Simulation summary

Compound; Symmetry; Case; Theory; Remark; Result
Mo2N; I41/amd; randomly distributed Si_Mo substitutional defects, 9% of Mo sites, equivalent to 6.2 per 100 total lattice sites; PBEsol; "the perfect host distorts too; even the perfect host changes shape in PBEsol, so it may not keep this structure; a cell changed shape, which a film might not allow"; "theoretical density 9.16 g/cc; (V − V_perfect)/V_perfect at equal number of lattice sites (uncertainty ≥ 0.5 pp) -1.8 %"
Sr-doped tetragonal (P42/nmc) HfO2 with Sr on 6.25% of cation sites and compensating vacancies on 3.12% of O sites; -; no applied stress, one SQS realization with cell contents Hf30Sr2O62; r2SCAN+rVV10; the tetragonal cell is distorted, and is tetragonal only on average; "calculated density 10.104 g/cc; effective polar phonon frequency 227 cm^-1"
tetragonal (P42/nmc) Hf0.5Zr0.5O2 with Al on 12.5% of the cation sites and compensating vacancies on 3.12% of the O sites; -; clamped to the polar phase's (111) plane at 0% biaxial strain, in its own lowest orientation, one quasi-random Hf14Zr14Al4O62 cell; r2SCAN+rVV10; the tetragonal cell is distorted, and is tetragonal only on average; "calculated density 7.705 g/cc; effective polar phonon frequency 282 cm^-1"
solid Zr(C7H7)(C5H5) (C7H7 has SMILES C1=CC=C[CH-]C=C1); -; molecular crystal, space group Pnma, Z = 4; rev-vdW-DF2; -; "crystal density 1.741 g/cc; shortest unit-cell edge 8.208 Å; intermediate lattice parameter 10.479 Å; lattice constant along the longest cell axis 10.979 Å; lowest non-acoustic phonon frequency at the Gamma point 25 cm^-1"
wurtzite AlN with Si on 4.17% of the cation sites and C on 4.17% of the anion sites; -; stress-free, one quasi-random Al46Si2C2N46 cell; r2SCAN+rVV10; -; "calculated density 3.277 g/cc; effective IR-active phonon frequency for E ⊥ c 681 cm^-1; effective polar optical phonon frequency parallel to the c axis 622 cm^-1"
polar orthorhombic (Pca21) HfO2 with Y on 12.5% of the cation sites and compensating vacancies on 3.12% of the O sites; -; (001) film at 0% biaxial strain, one quasi-random Hf28Y4O62 cell; r2SCAN+rVV10; -; "calculated density 9.721 g/cc; effective polar phonon frequency 293 cm^-1"
wurtzite AlN with Gd on 16.7% of the cation sites; -; (0001) film at -2% biaxial strain, one quasi-random Al40Gd8N48 cell; r2SCAN+rVV10; -; "calculated density 4.638 g/cc; effective IR-active phonon frequency for E ⊥ c 608 cm^-1; effective polar optical phonon frequency parallel to the c axis 545 cm^-1"
wurtzite GaN with In on 16.7% of the cation sites; -; (0001) film at 0% biaxial strain, one quasi-random Ga40In8N48 cell; r2SCAN+rVV10; -; "calculated density 6.351 g/cc; effective IR-active phonon frequency for E ⊥ c 536 cm^-1; effective polar optical phonon frequency parallel to the c axis 512 cm^-1"
tetragonal (P42/nmc) ZrO2 with Y on 12.5% of the cation sites and Nb on 12.5% of the cation sites; -; stress-free, one quasi-random Zr24Y4Nb4O64 cell; r2SCAN+rVV10; -; "calculated density 6.012 g/cc; effective polar phonon frequency 247 cm^-1"
wurtzite AlN with substitutional Hf (8.33% of cations) and substitutional C (8.33% of anions); -; no applied stress, one SQS realization with cell contents Al44Hf4C4N44; r2SCAN+rVV10; -; "calculated density 4.116 g/cc; effective IR-active phonon frequency for E ⊥ c 657 cm^-1; effective polar optical phonon frequency parallel to the c axis 494 cm^-1"
IrAl; Pm-3m; randomly placed Al atoms on Ir sites, 11.8 per 100 lattice sites, or 24% of the Ir sites; PBEsol; a cell changed shape, which a film might not allow; "theoretical density 10.7 g/cc; (V − V_perfect)/V_perfect at equal number of lattice sites (uncertainty ≥ 0.5 pp) 4.3 %"
manganese-doped Hf0.5Zr0.5O2, monoclinic P21/c polymorph, 3.12% cation-site substitution, 1.56% of O sites vacant as compensation; -; no applied stress, one SQS realization with cell contents Zr16Hf15MnO63; r2SCAN+rVV10; -; "calculated density 7.783 g/cc; effective polar phonon frequency 347 cm^-1"